Calculated properties

[HSE06 on r²SCAN geometries] a-InGaZnO4 (cooling rate 270 K/ps), O atom (bonded to 3 In and 1 Ga; to 2 In and 1 Ga without the defect; 3.55 Å from the defect) at an O vacancy holding one H (charge -1; as H on metal; the missing O was bonded to 2 In and 2 Zn; nearest metals Zn at 1.9 Å, In at 2.0 Å, In at 2.5 Å, Zn at 2.8 Å and In at 3.5 Å) (remark: such values missed their lab check; a learned potential made the glass; metals trap two of the electrons, and in HSE06 such forms are almost never as stable as charge +1; includes a lasting rearrangement of the glass; the sign means little, as η is near 1): ¹⁷O quadrupole coupling C_Q (eQV_zz/h) = -3.58 MHz